Calculated properties

Crystal, Symmetry, System, Functional, Remark, Result, experiment
Hf₃Ta₃BC₅, Cm, "titanium-for-tantalum substitution (Ti_Ta) (next to 1 B and 5 C), 11.1% Ti doping", DFT-PBE, -, "near-Fermi-level density of states (DOS, window half-width ≈ 0.4 eV) 0.255 states/eV per atom", -
TaC, F-43m, "(110) surface, 15.3 Å film", DFT (LDA), doubtful: it includes the strain energy of another functional's geometry, surface energy σ 2.6 J m-2, TaC (phase not stated): mean surface energy 1.29 J/m² (1373 K)
Mg₃NP, Pnma, "(100) facet, 8.9-Å-thick slab", DFT-PBE, -, surface energy σ 1.0 J m-2, -
magnesium metavanadate (MgV₂O₆), C2/m, "(010) facet, 6.9-Å-thick slab", DFT-PBE, -, ionization potential 7.5 eV, -
CoRh₃Ag₂Cu₂, P1, -, DFT-PBEsol, -, "near-Fermi-level density of states (DOS, window half-width ≈ 0.4 eV) 1.054 states/eV per atom; spin polarization around the Fermi energy -20.74 %; maximum site-projected spin moment 1.764 μ_B; mixing enthalpy with respect to Cm Co₂AgCu and Cm Rh₂AgCu -4.307 meV atom⁻¹", -
Si4N4SeO, Cm, "neutral N vacancy (site 2 of 2), 30-atom cell, from the pure elements", SevenNet-0+D3(BJ) (machine-learned potential), -, E_f 4.1 eV, -
In2GaAlP4, P3m1, "Zn substituting for Al, 1 in 4", SevenNet-0+D3(BJ) (machine-learned potential), -, energy of substitution 0.8 eV, -
BiVN₂F₂, Cmmm, "(010) facet, 7.5-Å-thick slab", DFT-PBE, -, net magnetic moment μ 0.0 μ_B/atom, -